First-principles data

At the HSE06 level, interstitial H in amorphous In-Ga-Sn oxide (In:Ga:Sn = 4:1:1) (remark: a learned potential made the glass; not checked against measurements; the RPA puts such levels lower in energy) shows a standard deviation over samples of the transition level (+1/-1, between each charge's most stable site, counting only the hydride at -1) of 0.11 eV.